{"compound": "CdI2-type SiS₂", "system": "atomically thin sheet, 3-layer stack", "method": "rMS-RPBEl", "ionisation energy [eV]": 6.43}
{"compound": "Pb₆Se₅Te", "space_group": "P3̄m1", "system": "(101̄0) surface plane, d_slab = 7.5 Å", "method": "rSCAN", "ionisation energy [eV]": 5.25}
{"compound": "BaMgS₂", "space_group": "Pnma", "system": "(001) surface plane, d_slab = 13.8 Å", "method": "HSE06", "remark": "doubtful: the cell's symmetry or starting geometry may have kept it from a lower structure", "ionisation energy [eV]": 6.29}
{"compound": "BaO", "system": "thin (101̄0)-oriented layer, approximately 8 Å thick, with Sr on the outermost Ba sites", "method": "r²SCAN", "ionisation energy [eV]": 3.36}
{"compound": "Ag₂GeTe₃", "space_group": "Imm2", "system": "(100) surface plane, d_slab = 8.9 Å", "method": "r2SCAN+SOC", "ionisation energy [eV]": 5.04}
{"compound": "CdBr₂", "system": "Tl_Cd center in a sheet, sublattice concentration 1/12", "method": "r²SCAN", "ionisation energy [eV]": 6.38}
{"compound": "ordered Hg₀.₅Zn₀.₅Se", "space_group": "Pna2₁", "system": "(100) surface plane, d_slab = 3.6 Å", "method": "r²SCAN", "ionisation energy [eV]": 5.74}
{"compound": "K₂PdF₃Br", "space_group": "Amm2", "system": "(010) surface plane, d_slab = 9.9 Å", "method": "r²SCAN", "ionisation energy [eV]": 5.43}